Crystal & Space group & Functional & Result \\
\hline
MgPd$_{5}$Zn$_{6}$ & Immm & DFT (r2SCAN) & Pd 4d orbital occupancy per atom 9.6; Pd 4d-band center vs. E$_{F}$ (occupied states) -3.34 eV; Zn 3d orbital occupancy per atom 10; Zn 3d-band center vs. E$_{F}$ (occupied states) -7.56 eV \\
Eu2Tl3In & P3m1 & DFT (r2SCAN) & Eu 5d orbital occupancy per atom 1.5; Eu 5d-band center vs. E$_{F}$ (occupied states) -3.04 eV; Eu 4f orbital occupancy per atom 6.9; Eu 4f-band center vs. E$_{F}$ (occupied states) -0.49 eV; Tl 6s orbital occupancy per atom 1.2; Tl 6s-band center vs. E$_{F}$ (occupied states) -7.01 eV \\
AmBi$_{2}$Cd & I4/mmm & r²SCAN+rVV10 & Am 6d orbital occupancy per atom 2.2; Am 5f orbital occupancy per atom 6.8; Am 5f-band center vs. E$_{F}$ (occupied states) -0.73 eV; Cd 4d orbital occupancy per atom 10; Cd 4d-band center vs. E$_{F}$ (occupied states) -9.58 eV; Bi 6s orbital occupancy per atom 1.7 \\
CsRbSb2Se4 & C2 & r²SCAN+rVV10 & Cs 5p orbital occupancy per atom 6.0; occupied Cs 5p band centre relative to the VBM -7.82 eV; Rb 4p orbital occupancy per atom 6.0; occupied Rb 4p band centre relative to the VBM -10.66 eV; Sb 5s orbital occupancy per atom 1.8; occupied Sb 5s band centre relative to the VBM -8.31 eV \\
F$_{2}$H$_{5}$N$_{2}$Sc & P2$_{1}$/c & r²SCAN+rVV10 & F 2p orbital occupancy per atom 5.6; occupied F 2p band centre relative to the VBM -2.94 eV \\
NiRh$_{2}$Y$_{2}$ & Immm & DFT (r2SCAN) & Y 4d orbital occupancy per atom 2.0; Y 4d-band center vs. E$_{F}$ (occupied states) -2.45 eV; Ni 3d orbital occupancy per atom 8.8; Ni 3d-band center vs. E$_{F}$ (occupied states) -1.52 eV; Rh 4d orbital occupancy per atom 8.4; Rh 4d-band center vs. E$_{F}$ (occupied states) -2.52 eV \\
MnO$_{6}$PuZn$_{2}$ & C2/c & r²SCAN+U & Zn 3d orbital occupancy per atom 9.9; occupied Zn 3d band centre relative to the VBM -5.07 eV; Mn 3d orbital occupancy per atom 4.9; occupied Mn 3d band centre relative to the VBM -3.90 eV; Pu 6d orbital occupancy per atom 1.5; occupied Pu 6d band centre relative to the VBM -4.20 eV \\
Au$_{4}$Ba$_{3}$Sr & Im-3m & DFT (r2SCAN) & Ba 5p orbital occupancy per atom 6.0; Ba 5p-band center vs. E$_{F}$ (occupied states) -14.28 eV; Au 5d orbital occupancy per atom 9.9; Au 5d-band center vs. E$_{F}$ (occupied states) -4.58 eV \\
Nd6Si4S17 & P-1 & DFT (r2SCAN) & Nd 5d orbital occupancy per atom 1.7; Si 3p orbital occupancy per atom 2.2; S 3p orbital occupancy per atom 4.7; occupied S 3p band centre relative to the VBM -2.12 eV \\
I$_{4}$K$_{2}$O$_{20}$U$_{3}$ & P-1 & DFT (r2SCAN) & I 5p orbital occupancy per atom 2.2; occupied I 5p band centre relative to the VBM -5.31 eV; O 2p orbital occupancy per atom 4.7; occupied O 2p band centre relative to the VBM -2.43 eV \\
TlInZrSe3 & P21/m & r²SCAN+rVV10 & Zr 4d orbital occupancy per atom 2.6; Se 4p orbital occupancy per atom 4.6; occupied Se 4p band centre relative to the VBM -3.08 eV \\
AgHg$_{2}$InSe$_{4}$ & I-42m & r²SCAN+rVV10 & Ag 4d orbital occupancy per atom 9.8; Ag 4d-band center vs. E$_{F}$ (occupied states) -3.25 eV; Hg 5d orbital occupancy per atom 10; Hg 5d-band center vs. E$_{F}$ (occupied states) -6.75 eV; In 5s orbital occupancy per atom 1.0; In 5s-band center vs. E$_{F}$ (occupied states) -6.50 eV \\
AgAl$_{4}$La$_{2}$Pd$_{3}$ & P-4m2 & DFT (r2SCAN) & La 5d orbital occupancy per atom 2.1; La 5d-band center vs. E$_{F}$ (occupied states) -2.18 eV; La 4f orbital occupancy per atom 0.1; La 4f-band center vs. E$_{F}$ (occupied states) -1.78 eV; Pd 4d orbital occupancy per atom 9.3; Pd 4d-band center vs. E$_{F}$ (occupied states) -3.55 eV \\
AsBr5Rb2 & No. 107 & r²SCAN+rVV10 & Rb 4p orbital occupancy per atom 6.0; occupied Rb 4p band centre relative to the VBM -9.64 eV; As 4s orbital occupancy per atom 1.9; occupied As 4s band centre relative to the VBM -9.60 eV; As 4p orbital occupancy per atom 2.5; Br 4p orbital occupancy per atom 5.4 \\
CuGa$_{2}$Te$_{4}$ & P-42m & r²SCAN+rVV10 & Cu 3d orbital occupancy per atom 9.8; Cu 3d-band center vs. E$_{F}$ (occupied states) -2.39 eV; Ga 4s orbital occupancy per atom 1.2; Ga 4s-band center vs. E$_{F}$ (occupied states) -7.08 eV; Ga 4p orbital occupancy per atom 1.9; Te 5s orbital occupancy per atom 1.7 \\
K3HPo & Pm-3m & r²SCAN+rVV10 & K 3p orbital occupancy per atom 6.0; occupied K 3p band centre relative to the VBM -13.82 eV; H 1s orbital occupancy per atom 1.6; occupied H 1s band centre relative to the VBM -1.42 eV; Po 6p orbital occupancy per atom 5.3; occupied Po 6p band centre relative to the VBM -0.48 eV \\
C16H14Cu2I2N4S2 & P21/c & r²SCAN+rVV10 & H 1s orbital occupancy per atom 0.6; occupied H 1s band centre relative to the VBM -6.90 eV; S 3p orbital occupancy per atom 3.9; occupied S 3p band centre relative to the VBM -4.00 eV; I 5p orbital occupancy per atom 5.5; occupied I 5p band centre relative to the VBM -2.70 eV \\
Mg$_{3}$ScZn$_{8}$ & R3m & DFT (r2SCAN) & Sc 3d orbital occupancy per atom 2.4; Sc 3d-band center vs. E$_{F}$ (occupied states) -1.69 eV; Zn 3d orbital occupancy per atom 10; Zn 3d-band center vs. E$_{F}$ (occupied states) -7.88 eV \\
CuNi$_{2}$Ti & Pmmn & DFT (r2SCAN) & Ti 3d orbital occupancy per atom 3.0; Ti 3d-band center vs. E$_{F}$ (occupied states) -2.42 eV; Ni 3d orbital occupancy per atom 8.9; Ni 3d-band center vs. E$_{F}$ (occupied states) -2.05 eV; Cu 3d orbital occupancy per atom 9.7; Cu 3d-band center vs. E$_{F}$ (occupied states) -3.45 eV \\
BaPtS3 & P63/mmc & DFT (r2SCAN) & Ba 5p orbital occupancy per atom 6.0; occupied Ba 5p band centre relative to the VBM -12.85 eV; Pt 5d orbital occupancy per atom 8.2; occupied Pt 5d band centre relative to the VBM -3.89 eV; S 3p orbital occupancy per atom 4.8; occupied S 3p band centre relative to the VBM -2.58 eV \\
Ba3CeHf2O9 & P-3m1 & DFT (r2SCAN) & Hf 5d orbital occupancy per atom 1.8; occupied Hf 5d band centre relative to the VBM -2.64 eV; O 2p orbital occupancy per atom 5.0; occupied O 2p band centre relative to the VBM -1.58 eV \\
In$_{4}$SnTe$_{7}$ & Pmn2$_{1}$ & r²SCAN+rVV10 & Te 5s orbital occupancy per atom 1.7; occupied Te 5s band centre relative to the VBM -10.86 eV; Te 5p orbital occupancy per atom 4.3; occupied Te 5p band centre relative to the VBM -2.34 eV \\
Cl$_{8}$NaNi$_{2}$Rb & R-3 & r²SCAN+U+rVV10 & Rb 4p orbital occupancy per atom 6.0; occupied Rb 4p band centre relative to the VBM -8.50 eV; Ni 3d orbital occupancy per atom 8.1; occupied Ni 3d band centre relative to the VBM -4.04 eV; Cl 3p orbital occupancy per atom 5.5; occupied Cl 3p band centre relative to the VBM -1.43 eV \\
GeHf$_{2}$Rh$_{5}$ & Pbam & DFT (r2SCAN) & Ge 4p orbital occupancy per atom 2.8; Ge 4p-band center vs. E$_{F}$ (occupied states) -4.24 eV \\